[RPBE//rev-vdW-DF2] reaction Cu(hfac)(cod)(g) + 1/2 H2(g) → Cu(s) + Hhfac(g) + cod(g), Hhfac: hexafluoroacetylacetone (enol), cod: 1,5-cyclooctadiene, hfac: hexafluoroacetylacetonate (remark: this method missed its lab check, putting depositions too far uphill): ΔE_el for the reaction = -0.27 eV, ΔG at 200 °C with each gas at 1 bar = -0.74 eV, ΔG at 300 °C with each gas at 1 bar = -0.85 eV, ΔG at 400 °C with each gas at 1 bar = -0.95 eV
[rev-vdW-DF2] reaction 3 WOF4(g) + 3/4 (CH3)3CNH2(g) → W(s) + 2 WF6(g) + 3 CO(g) + 33/8 H2(g) + 3/8 N2(g) (remark: this method missed its lab check, putting depositions too far uphill): ΔE_el for the reaction = 7.66 eV, ΔG at 200 °C with each gas at 1 bar = 3.14 eV, ΔG at 300 °C with each gas at 1 bar = 2.40 eV, ΔG at 400 °C with each gas at 1 bar = 1.66 eV